zincblende AlSb, shear strain of +1.5% between the [110] and [001] directions
functional: TASK
calculated energy band gap: 2.07 eV
measured: unstrained AlSb (zincblende, F-43m): band gap 1.58 eV (300 K)

C1 Ge3 Pb2 (No. 8), under 2 GPa
functional: HSE06
calculated energy band gap: 0.00 eV

Al1 P3 (No. 166)
functional: r2SCAN
calculated energy band gap: 0.00 eV

PbSn (Pmma)
functional: sX-LDA
calculated energy band gap: 0.00 eV

Ba1 Mg2 S1 Se2 (No. 44)
functional: GW (G0W0@r²SCAN)
calculated energy band gap: 3.13 eV

Na2 S1 Sn1 Te3 Zn1 (No. 8), using the Ag2ZnSnSTe3 cell parameters
functional: PBEsol
calculated energy band gap: 0.37 eV

B1 CaO, uniaxial strain ∥ [110]: -1.5%
functional: HSE06
calculated energy band gap: 5.20 eV
measured: unstrained CaO (rock-salt, Fm-3m): band gap 7.09 eV

C2 Si1 Ti1 (No. 156), uniaxially strained by -3% along [0001], zero transverse strain
functional: PBEsol
calculated energy band gap: 1.04 eV